According to HISS, rhombohedral CrMo3Ru2 in R-3m has a calculated VBM–CBM gap of 0.00 eV. At the PBEsol level, rhombohedral NaLi2BiI6 in R3 ((0001) biaxial strain, ε = -1.5%) shows a lowest zone-center optical phonon frequency (negative if imaginary) of 37.06 cm-1, an average high-frequency dielectric constant of 5.294, a n∞ (orientational average) of 2.301 and a Δn (ne − no) of -0.048. According to PET-MAD-S 1.6 (machine-learned potential), rhombohedral Hf3Mo2WN6 in R32 has a frequency of the highest optical mode at Γ in the computed cell of 540.0 cm-1. According to PBEsol, tetragonal ZrNbGe2Sb2 in P4mm ((001) biaxial strain, ε = -1%) has a mean density of states in a window of roughly ±0.2 eV centred on EF of 0.281 states/eV per atom, an elastic strain energy of 3.032 meV/atom and an avg. in-plane stress (+ = tension) of -2.541 GPa.